Compound	Symmetry	System	Method	Result	experimental value
TlSe-type thallium indium ditelluride	-	-	HSE06@PBE	theoretical minimum direct band gap 1.099 eV	-
γ-yttrium disilicate	-	-	HSE06@PBE	theoretical energy band gap 6.8 eV	-
zinc-blende gallium phosphide	-	(1 1 0) slab, 21.1 Å film	PET-OMAD-S (machine-learned potential)	surface energy per unit area 0.9 J/m²	surface energy 1.9 J/m² (zinc-blende, (110) face)
In2 N6 Sc1 Y3	#47	neutral missing nitrogen atom (v_N) (next to 4 In and 2 Y), 24-atom cell	DFT-r2SCAN	average nearest-neighbor outward relaxation at the defect site 0.032 angstrom; largest atomic shift in the host crystal 0.131 angstrom	-
ordered Ge1.5Sn1.5N4	#174	-	MACE-MPA-0 (machine-learned potential)	formation energy per atom 0.1 eV atom⁻¹	-
lithium hydride	#225	(1 1 0) slab, 5.6 Å film	LAK	E_vac − E_CBM 1.0 eV	-
Mg3CdO4	P-43m	-	RPBE	transverse sound velocity v_t of the polycrystalline aggregate 2.996 km s⁻¹; elastic Debye temperature θ_D 416.2 K	-
As1 Nb3 P2	#44	lead at the arsenic position (Pb_As) (site 2 of 2), 25% Pb	DFT-r2SCAN	DOS near E_F (about ±0.4 eV) 0.313 states/eV per atom	-